Calculated properties

the gas-phase reaction CH3CH2SH + cyclo[NHSiH2NHSiH2] → CH3CH2SSiH2NHSiH2NH2 (second reactant: a molecular model of a silazane ring of two Si; surface modeled: silicon nitride) was studied in transition-state theory with Eckart tunneling on ωB97M-V//ωB97X-D3(BJ) (remark: not checked against measurements; a structure keeps a stray imaginary mode), where its common logarithm of the high-pressure limiting rate coefficient in cm³ molecule⁻¹ s⁻¹ at 100 °C equals -28.2, its common logarithm of the high-pressure limiting rate coefficient in cm³ molecule⁻¹ s⁻¹ at 200 °C equals -25.6, its common logarithm of the high-pressure limiting rate coefficient in cm³ molecule⁻¹ s⁻¹ at 300 °C equals -23.8 and its common logarithm of the high-pressure limiting rate coefficient in cm³ molecule⁻¹ s⁻¹ at 400 °C equals -22.5.
the fifth intermediate in the aqueous cleavage of the Si-N bond of Si(NH2)3-NH2 (a cluster model of silicon nitride) by water (helped by HF) (3 further explicit waters, etchant at 1 mol/L, associative path; at this point: adduct) was studied in ωB97M-V/SMD//B3LYP-D4, where its WBI(Si–N_leaving) equals 0.43, its IAO-derived charge of the silicon center equals 1.74 e, its IAO-derived partial atomic charge on the N being displaced equals -0.76 e and its Wiberg bond index (WBI) for the new Si-O bond equals 0.72.
allyl cation formation by electron impact in the gas phase (e + Ru(C3H5) → C3H5⁺ + Ru + 2e) was studied in B2GP-PLYP-D3(BJ)//ωB97X-D3(BJ) (remark: not checked against measurements; an atom's spin-orbit lowering may be too small), where its 0 K thermochemical threshold energy equals 10.85 eV.
Within r2SCAN+rVV10, the ligand transfer F* + Zn(CH3)2 → CH3* + ZnF(CH3), which hands CH3 to a top Hf atom (originally bonded to 5 F and 1 O) on a-HfO$_{2}$ with an areal fluorine density of 6.7×10¹⁴ cm⁻² (simulation cell with a 1.19 nm² cross-section parallel to the surface) (remark: one patch of a glass that a learned potential made; the surface is metastable, as it has a lower form) is found to have a ΔE$_{ZPE}$ for the barrier measured from the adsorbed state of -0.05 eV, a difference in zero-point vibrational energy between the transition state and the separated reactants of 0.01 eV, a ZPE correction to the adsorption energy before reaction of 0.05 eV and a ZPE correction to the reaction energy (separated reactants → separated products) of 0.00 eV.
Within PBEsol, the Cl–H complex ($\mathrm{Cl_{S}}$–$\mathrm{H_{i}}$) in 2H-moly disulfide in P6$_{3}$/mmc, #194 (2H polytype, at the measured lattice, charge 0, Cs symmetry, local vibrational mode: the highest of 5, mainly a stretch of Mo-H) is found to have a ν$_{harm}$ of 2037 1/cm.
Within DD-r2SCAN, a vacancy of O in β-Ga2O3 in C2/m (on the O site with 3 Ga neighbours at a mean 1.91 Å, net spin 0 μB at charge +2 and 1 μB at charge +1, in a metastable form at charge +2) (remark: one charge is never the lowest (negative U); such values missed their lab check) is found to have a Franck–Condon relaxation energy in charge state +2 after a vertical transition from charge state +1 of 1.92 eV.
an acetylacetonate (acac) adlayer on Mo(110) (1.75 nm² cell, acac: acetylacetonate) was studied in optB88-vdW//rev-vdW-DF2 (remark: not checked against measurements; a forced packing, past saturation), where its adlayer energy of formation normalized per adsorbate, 3.4 adsorbates per nm², reference gases CH$_{4}$, H$_{2}$O and H$_{2}$ equals 2.78 eV, its adlayer energy of formation normalized per adsorbate, 4.0 adsorbates per nm², reference gases CH$_{4}$, H$_{2}$O and H$_{2}$ equals 3.25 eV and its adlayer energy of formation normalized per adsorbate, 4.6 adsorbates per nm², reference gases CH$_{4}$, H$_{2}$O and H$_{2}$ equals 3.77 eV.
Within r2SCAN ΔSCF, the O atom (of those within 4 Å) whose 1s level changes most at an O vacancy (charge +2) in amorphous In-Ga oxide (In:Ga = 1:2) (remark: not checked against measurements; a learned potential made the glass; without the cell's charged background, about 0.2 eV higher per unit of positive charge; some sites include a lasting rearrangement of the glass) is found to have an average O 1s chemical shift from the mean oxygen binding energy in the defect-free film (8 sites) of 0.47 eV, an O 1s binding energy minus its mean over O atoms in the defect-free film, lowest of 8 sites of -0.50 eV, an O 1s core-level binding energy shift relative to the O average in the defect-free film (maximum over 8 sites) of 1.10 eV, an O 1s XPS binding energy shift from the oxygen average of the defect-free film, mean of the 3 sites coordinated to 2 In and 2 Ga of 0.47 eV and an O 1s XPS binding energy shift from the oxygen average of the defect-free film, mean of the 3 sites coordinated to 1 In and 2 Ga of 0.58 eV.
CH$_{2}$F$_{2}$ adsorbed on Si(100)-(2×1) with one OH and one H per dimer, all OH on the same side of the row (coverage 0.85 × 10¹⁴ cm⁻², molecular state) was studied in r2SCAN+rVV10 (remark: not checked against measurements), where its adsorbate binding energy E$_{b}$ (more negative = stronger binding) equals -0.35 eV.
Within LAK on r2SCAN geometries, an O atom (bonded to 2 In and 2 Zn at 2.10 to 2.37 Å) in low-density amorphous InGaZnO$_{4}$ (4.75 g/cm³) (no defects, quench #2) (remark: such values missed their lab check; a learned potential made the glass) is found to have a ¹⁷O NMR quadrupolar coupling parameter C_Q of -1.97 MHz.
enargite-type Cu$_{3}$SbS$_{4}$ (DFT structure at the r2SCAN level, a axis longest and c shortest) was studied in LAK (remark: its Fermi surface is small, so slight doping could change this greatly; it has a gap, or nearly one, in some functional, so may be no metal), where its v$_{F}$ (Fermi-surface average) equals 3.04 ×10⁵ m/s.
Within B3LYP-D4/C-PCM, the aqueous cleavage of the Si-O bond of Si(CH3)3-OSi(OH)3 (a cluster model of a silylated oxide or low-k film) by H3PO4 with H3O⁺ (3 further explicit waters, etchant at 1 mol/L, its parts already together, direct path with no adduct) (remark: this method missed its lab check) is found to have a G(top) − G(bottom) at 25 °C for the two points that set the ωB97M-V barrier of 99.5 kJ/mol.
A Zn atom (neighbours O at 1.82, 1.84 and 1.96 Å; nearest metal Zn at 2.68 Å; 2.73 Å from the defect) at an O vacancy (charge +2; the missing O was bonded to 1 In and 3 Zn; nearest metals In at 2.1 Å, Zn at 2.3 Å, Zn at 2.7 Å, Zn at 3.1 Å and Zn at 3.2 Å) in amorphous In-Zn-O with In:Zn = 1:3 was studied in r2SCAN (remark: such values missed their lab check; a learned potential made the glass), where its ⁶⁷Zn quadrupolar coupling constant C_Q equals 56.0 MHz and its asymmetry parameter η of the electric field gradient tensor equals 0.59.
gaseous GaH2I (name: dihydridoiodogallium) was studied in B2GP-PLYP-D3(BJ)//ωB97X-D3(BJ) (remark: not checked against measurements), where its adiabatic IE equals 9.23 eV and its electron affinity (adiabatic) equals 0.88 eV.
The reaction EtSH → SEt* + H* (by S-H scission, opening one of the surface's Si-O bonds; EtSH = ethanethiol) on amorphous SiO$_{2}$ with 4.1 OH per 100 Å² of surface (cell footprint 1.45 nm²) was studied in ωB97M-V//r2SCAN+rVV10 (remark: r2SCAN+rVV10 missed its lab check on barriers; a lower path may exist; one patch of a glass that a learned potential made; the slab has a lower form), where its activation barrier from the adsorbed state equals 1.96 eV and its ΔE$_{TS}$ (vs. separated reactants) equals 1.16 eV.
Within PBE0-D3(BJ)/SMD//B3LYP-D4, the aqueous cleavage of the Si-H bond of SiH(SiH3)2-H (a cluster model of silicon) by water (helped by F⁻) (3 further explicit waters, etchant at 1 mol/L, associative path) (remark: this method missed its lab check) is found to have a Gibbs free energy of activation ΔG‡ at 25 °C for the greatest climb from the reactants or any previously reached minimum of 103.5 kJ/mol and a base-10 logarithm of the per-bond Eyring rate in s⁻¹ at 25 °C and an etchant concentration of 1 mol L⁻¹ of -5.3.